DFT results

α-quartz SiO2 (P3221, #154) / r2SCAN (remark: doubtful: it includes the strain energy of another functional's geometry) / energy relative to the Cmce phase: -16.59 meV per atom
alpha-PbO (P4/nmm, #129) / LDA (remark: doubtful: it includes the strain energy of another functional's geometry) / energy relative to the Cmce phase: -37.76 meV per atom
α-SnO / r2SCAN (remark: doubtful: it includes the strain energy of another functional's geometry) / energy relative to the Cmce phase: -150.0 meV per atom
gray As (R-3m, #166) / r2SCAN+D3(BJ) (remark: doubtful: it includes the strain energy of another functional's geometry) / energy relative to the Cmce phase: -17.65 meV per atom
ZrTe2 (P63/mmc, #194) / PET-MAD-S 1.6 (machine-learned potential) (remark: doubtful: it includes the strain energy of another functional's geometry) / energy relative to the Cmce phase: 95.36 meV per atom
SnBi (I-4m2) / PET-OMat-S (machine-learned potential) / energy relative to the Cmce phase: -23.79 meV per atom